DFT results

1. Ba₂AlTaO₆ (P4/mmm, no. 123): WC calculated Eg (direct) 1.315 eV